With DFT (r2SCAN), we obtain for an isolated 4.95 nm thick (111) slab of cubic copper (Cu) in Fm-3m, no. 225 (24 ML, T = 300 K, I ∥ [10-1]) (remark: not checked against measurements) a G_ball/W of 73.8 G₀/nm, an area-normalized ballistic conductance of 1.15 ×10¹⁵ S/m², a ratio of ballistic conductance per cross-sectional area to that of the bulk of 0.982 and a σ/σ_bulk (same constant τ) of 0.928. Calculations on a free-standing 0.65 nm thick (100) film of TiSi in Pnma (8 atomic layers, both faces Ti-terminated and cut 0.86 Å above the next Si layer, 300 K, current along [010]) with RPBE on rescaled r2SCAN geometries (remark: not checked against measurements; very sensitive to the Fermi level) yield a ballistic conductance per unit width for a Fermi level shift of -0.2 eV of 4.59 G₀/nm, a ballistic conductance per unit width for a Fermi level shift of -0.1 eV of 2.16 G₀/nm, a ballistic conductance per unit width for a Fermi level shift of +0.1 eV of 3.32 G₀/nm and a ballistic conductance per unit width for a Fermi level shift of +0.2 eV of 5.30 G₀/nm. Calculations on an isolated 1.13 nm thick (110) slab of tetragonal molybdenum disilicide (MoSi2) in I4/mmm, no. 139 (5 atomic planes, ordered array of 5.6 N adatoms per nm² on the upper surface, at 300 K, current flow in the [1-1-1] direction) with PBEsol on rescaled r2SCAN geometries (remark: not checked against measurements) yield a ballistic conductance per unit width for a Fermi level shift of -0.2 eV of 3.23 G₀/nm, a ballistic conductance per unit width for a Fermi level shift of -0.1 eV of 3.50 G₀/nm, a ballistic conductance per unit width for a Fermi level shift of +0.1 eV of 4.38 G₀/nm and a ballistic conductance per unit width for a Fermi level shift of +0.2 eV of 4.21 G₀/nm. Calculations on a free-standing 1.09 nm thick (110) film of Ir in Fm-3m (8 atomic layers, with 9.5 N atoms/nm² adsorbed in an ordered layer on the top face, 300 K, current along [1-10]) with PBEsol on rescaled r2SCAN geometries (remark: not checked against measurements) yield a G_ball/W of 20.5 G₀/nm, an area-normalized ballistic conductance of 1.46 ×10¹⁵ S/m², a ratio of ballistic conductance per cross-sectional area to that of the bulk of 0.715 and a σ/σ_bulk (same constant τ) of 0.467. Calculations on an isolated 0.71 nm thick (100) slab of cubic cobalt disilicide (CoSi2) in Fm-3m, no. 225 (5 atomic layers thick, Si-terminated top and bottom, top side covered with 7.1 ordered O adatoms per nm², current in the [011] direction at 300 K) with PBEsol on rescaled r2SCAN geometries (remark: not checked against measurements) yield a G_ball/W of 6.07 G₀/nm, an area-normalized ballistic conductance of 0.664 ×10¹⁵ S/m², a ratio of ballistic conductance per cross-sectional area to that of the bulk of 0.825, a σ/σ_bulk (same constant τ) of 0.494 and a fraction of the adsorbate-free film's ballistic conductance along the same lattice direction of 0.895. With PBEsol on rescaled r2SCAN geometries, we obtain for an isolated 0.41 nm thick (111) slab of cubic nickel monoaluminide (NiAl) in Pm-3m, no. 221 (5-atomic-layer slab, Al termination on both surfaces, 300 K, current ∥ [10-1]) (remark: not checked against measurements) a G_ball/W of 4.76 G₀/nm, an area-normalized ballistic conductance of 0.892 ×10¹⁵ S/m², a ratio of ballistic conductance per cross-sectional area to that of the bulk of 0.865 and a σ/σ_bulk (same constant τ) of 0.888. Calculations on a free-standing 0.7 nm thick (110) film of Ta in Im-3m (3 atomic layers, with 6.5 O atoms/nm² adsorbed in an ordered layer on the top face, 300 K, current along [1-1-1]) with RPBE on rescaled r2SCAN geometries (remark: not checked against measurements) yield a G_ball/W of 8.16 G₀/nm, an area-normalized ballistic conductance of 0.893 ×10¹⁵ S/m², a ratio of ballistic conductance per cross-sectional area to that of the bulk of 0.528, a σ/σ_bulk (same constant τ) of 0.304 and a fraction of the adsorbate-free film's ballistic conductance along the same lattice direction of 0.632. With PBEsol on rescaled r2SCAN geometries, we obtain for an isolated 0.76 nm thick (100) slab of cubic rhodium (Rh) in Fm-3m, no. 225 (4 atomic planes, ordered array of 6.9 F adatoms per nm² on the upper surface, at 300 K, current flow in the [001] direction) (remark: not checked against measurements; functionals differ widely on its moments) a G_ball/W of 15.2 G₀/nm, an area-normalized ballistic conductance of 1.55 ×10¹⁵ S/m², a ratio of ballistic conductance per cross-sectional area to that of the bulk of 0.649, a σ/σ_bulk (same constant τ) of 0.374 and a fraction of the adsorbate-free film's ballistic conductance along the same lattice direction of 0.614.